First-principles data

formula  case  method  remark  result
Zr(NEt2)4 adsorbed on hydroxylated α-Al2O3(0001), with 15.3 bridging OH per nm²  coverage 0.73 × 10¹⁴ cm⁻², molecular state  r2SCAN+rVV10  -  shortest nonbonded H···H distance between adsorbate and surface 2.01 Å; largest-magnitude change in Zr-N bond length on adsorption (signed) 0.034 Å; largest-magnitude change in C-H bond length on adsorption (signed) 0.017 Å; largest-magnitude change in C-N bond length on adsorption (signed) 0.012 Å
amorphous In-Ga-Zn oxide (In:Ga:Zn = 5:1:3)  In atom (neighbours O at 2.08, 2.09, 2.11, 2.22 and 2.34 Å; nearest metal Ga at 3.13 Å; 2.48 Å from the defect) at an O vacancy (charge +1; the missing O was bonded to 3 In and 1 Zn; nearest metals Zn at 1.8 Å, In at 2.2 Å, In at 2.3 Å, In at 2.5 Å and In at 3.6 Å)  LAK on r2SCAN geometries  a learned potential made the glass; it may ionize in a larger cell; this form is never the stable one in HSE06  local s spin magnetization inside the PAW sphere 0.003 electrons; atomic p spin population (PAW sphere) 0.000 electrons; d component of the site-projected spin magnetisation (PAW sphere) 0.001 electrons
elementary step SiBr₂Cl₂* + * → SiBrCl₂* + Br* on Mo₅Si₃(110) with Si termination  -  harmonic transition-state theory on r2SCAN+rVV10//rev-vdW-DF2  the same calculation in rev-vdW-DF2 missed its lab check on barriers; DFT didn't follow the whole path  log10 of the forward rate coefficient in s⁻¹ at 200 °C 7.6; log10 of the forward rate coefficient in s⁻¹ at 300 °C 8.5; log10 of the forward rate coefficient in s⁻¹ at 400 °C 9.2; log10 of the reverse rate constant in s⁻¹ at 300 °C, per site at unit coverages -6.8; common logarithm of the reaction probability per molecule striking the surface from the gas at 300 °C -4.4
non-crystalline HfO₂ with 6.7 surface OH groups per square nanometer  reaction O-H* + Hf(NMe2)4 → O-Hf(NMe2)3* + HNMe2 (Hf(NMe2)4 = tetrakis(dimethylamido)hafnium) at a full inhibitor layer of hexanethiol (bound by HexSH + OH* → C6H13S* + H2O; 4.2 per nm²), less one molecule per cell,, 1.19 nm² surface unit cell  r2SCAN+rVV10  not checked against measurements; one patch of a glass that a learned potential made  reaction energy from the separated reactants to the adsorbed products 0.28 eV